Computed values

1. V_O defect in the interface region of a-SiO<sub>2</sub> on a-InGaZnO<sub>4</sub>, interface model 2, 5.7 Å from interface 2 in a-SiO<sub>2</sub>, coordinated by 2 Si, E<sub>F</sub> at the a-InGaZnO<sub>4</sub> VBM, chemical potential referenced to O<sub>2</sub> molecules: HISS (remark: one site in one model; a lower state of another sort isn't counted; not checked against measurements) E^f (q = +2) 0.00 eV
2. thermal ALD of MoSi2 on Mo/Si-terminated tetragonal MoSi2(110) from MoH2Cp2, then SiH2I2, doses: 10 Pa for 2 s then 100 Pa for 10 s, with 5 s purges: a mean-field microkinetic model on rev-vdW-DF2 (worse than guessing on published processes) (remark: this model missed its lab check; the precursor already loosens a ligand as it lands; the model has no sink for the precursor's carbon, so any that stays limits growth; no growth of MoSi2, with solid SiC favoured; that may be false, as this functional puts deposition too far uphill) net Mo deposition per ALD cycle at 100 °C 0.00 atoms/nm², net Si deposition per ALD cycle at 100 °C 0.00 atoms/nm²
3. one adsorbed Na atom on an Ti(0001) substrate: r2SCAN+rVV10 (remark: this method missed its lab check on barriers; a barrier under about 0.01 eV isn't resolved) adatom migration barrier for hopping in the most favorable direction 0.006 eV
4. amorphous indium gallium oxide with an atomic In:Ga ratio of 3:1, In atom (bonded to 6 O at 2.09 to 2.38 Å) (the higher in coupling of 2 such), defect-free quenched configuration #8: r2SCAN (remark: such values missed their lab check, which had only other elements; a learned potential made the glass) C_Q(¹¹⁵In) -154 MHz, quadrupole asymmetry parameter η 0.65
5. AlN (aluminium nitride) (P6<sub>3</sub>mc), Na interstitial at an a-type TED, Burgers vector 1/3⟨11-20⟩, line along [0001], glide plane (1-100), core structure: 4 ring, one defect per 10.0 Å of line: r2SCAN (remark: this method missed its lab check in Si; the clean core has a lower form, which was corrected for; the core shifts or is rebuilt, so it depends on the defects' spacing) defect–dislocation binding energy for q = +1, positive for attraction 3.45 eV, defect–dislocation binding energy for q = -1, positive for attraction 8.38 eV
6. YF<sub>3</sub>(010) carrying one additional YF<sub>3</sub> formula unit, reaction Y(hfac)2* + F* → YF(hfac)2(g) at the added Y atom (originally bonded to 6 F), cell area 1.66 nm²: RPBE//r2SCAN+rVV10 (remark: not checked against measurements) E<sub>des</sub> of the etch product -0.26 eV
7. GaAs (gallium monoarsenide), Na<sub>Ga</sub> center, spin magnetic moments of 0 and 1 μB in charge states 0 and -1, respectively: HSE06 (remark: the spin is unsure; may be a broken-symmetry spin state; such values missed their lab check) accepting-mode phonon energy ħΩ for charge state 0, along the 0/-1 configuration coordinate 9 meV, relaxation energy in charge state -1, from the equilibrium geometry of charge state 0 0.22 eV, Huang–Rhys S of the final charge state -1 after a vertical transition at the geometry of charge state 0 21, accepting-mode phonon energy ħΩ for charge state -1, along the 0/-1 configuration coordinate 10 meV, 0 K emission peak width (FWHM) for capture of a CBM electron by the 0 charge state 0.07 eV
8. baddeleyite-type hafnium(IV) oxide, Y<sub>Hf</sub>–Cu<sub>i</sub>, charge -1, spin 1/2, about C1 symmetry, nucleus: Cu with 3 O at 1.94 to 2.19 Å and 4 Hf at 2.57 to 2.75 Å, part of the defect and with the most spin: DD-PBE0 on HSE06 geometries (remark: transition-metal guests' couplings missed their lab check; this charge is never the stable one) copper-63 isotropic hyperfine parameter 2028 MHz, axial hyperfine parameter b of copper-63 (A∥ = a<sub>iso</sub> + 2b) 39.9 MHz
9. F transfer from adsorbed TiF<sub>4</sub> to the Si/Ti-terminated C54-TiSi<sub>2</sub>(131) surface (unit cell with a < b < c) to give TiF<sub>3</sub>* and F*: r2SCAN+rVV10//rev-vdW-DF2 (remark: this method puts whole depositions too far uphill) reaction energy E<sub>rxn</sub>, non-interacting separate adsorbates -0.86 eV
10. ZrSiO<sub>4</sub> (zirconium(IV) silicate) (I4<sub>1</sub>/amd), La<sub>Zr</sub>–P<sub>Si</sub>, charge -2, atom: Si with 4 O at 1.67 to 1.71 Å and 1 P at 2.30 Å, 2.3 Å from the defect: HSE06 ΔSCF on r2SCAN geometries (remark: such values missed their lab check; the frozen core may make Si's shifts 10 to 20% too large) ΔE<sub>B</sub>(Si 2p) relative to the perfect crystal -0.71 eV
11. capacitor at V = 0 (film: wurtzite Al<sub>0.67</sub>Sc<sub>0.33</sub>N (0001), both electrodes: TiN (111) with Ti termination), 8 cation planes thick, ordered alloy with zigzag chains of the rarer cation, rock-salt TiN strained to fit the film, abrupt single-domain model, with Mo in place of the metal of the electrode's first plane at its top interface, at the bottom electrode: LDA on r2SCAN+rVV10 geometries (remark: the same calculation in r2SCAN+rVV10 missed its lab check; the electrode is strained by up to 5.6%; an electrode reconstructed; includes any change in the interface's bonding) Φ<sub>n</sub>(P away from electrode) − Φ<sub>n</sub>(P toward electrode) -0.89 eV
12. Ti diffusion along the Σ19 (331)[1-10] symmetric tilt grain boundary in fcc Al: PBEsol (remark: the same calculation in r2SCAN missed its lab check) activation energy Q for diffusion parallel to [1-10], incl. any defect formation 1.15 eV, activation energy Q for diffusion parallel to [11-6], incl. any defect formation 1.53 eV, minimum activation energy over directions, referenced to bulk diffusion -1.11 eV, minimum Q<sub>gb</sub> plus segregation energy, relative to lattice diffusion -1.15 eV
13. amorphous gallium zinc oxide with an atomic Ga:Zn ratio of 1:5, Zn atom (neighbours O at 1.94, 1.95 and 1.96 Å; nearest metal Zn at 2.51 Å; 2.25 Å from the defect) with the most spin in its sphere at an O vacancy holding one H (charge 0; as H on metal; the missing O was bonded to 5 Zn; nearest metals Zn at 2.0 Å, Zn at 2.2 Å, Zn at 2.2 Å, Zn at 2.4 Å and Zn at 2.5 Å): r2SCAN (remark: a learned potential made the glass; it may ionize in a larger cell; this form is never the stable one in HSE06) site-projected s spin magnetisation (PAW sphere) 0.066 electrons, n<sub>p</sub>↑ − n<sub>p</sub>↓ within the atomic PAW sphere 0.053 electrons, local d spin magnetization in the PAW sphere 0.008 electrons
14. otherwise clean Ge(001)-2×1, reaction GeCl3* → GeCl2* + Cl* (decomposition of an adsorbed fragment; the group's Cl moves to a surface Ge atom that is two bonds from its site, and its Ge atom bonds to a surface Ge atom that is two bonds from its site) at the two atoms of one dimer (Ge-GeCl3 and Ge-Cl), 2.56 nm² cell: r2SCAN+rVV10 (remark: other bonds change too) transition-state interatomic distance of the Cl–Ge bond made in the reaction 2.22 Å, transition-state interatomic distance of the Ge–Ge bond made in the reaction 4.07 Å, d(Ge–Cl) at the TS (bond cleaved) 3.84 Å, lower bound on the magnitude of the imaginary frequency at the transition state 65 cm⁻¹
15. the third transition state in the aqueous cleavage of the Si-O bond of Si(OH)3-OSi(CH3)3 (a cluster model of a silylated oxide or low-k film) by HF with H3O⁺, 3 further explicit waters, etchant at 1 mol/L, its parts already together, associative path; at this point: H transfer: B3LYP-D4/C-PCM Si–O(leaving group) distance 1.869 Å, modulus of the imaginary frequency ω<sub>i</sub> 303 cm⁻¹
16. the aqueous cleavage of the Si-O bond of Si(CH3)2(OH)-OSiH3 (a cluster model of a low-k organosilicate) by HF2⁻ with NH4⁺, 3 further explicit waters, etchant at 1 mol/L, its parts already together, associative path: PBE0-D3(BJ)/SMD//B3LYP-D4 (remark: this method missed its lab check; the change with temperature is unreliable) log10 of the pseudo-first-order Eyring rate constant per bond in s⁻¹ at 80 °C and 1 mol/L preassociated etchant 0.1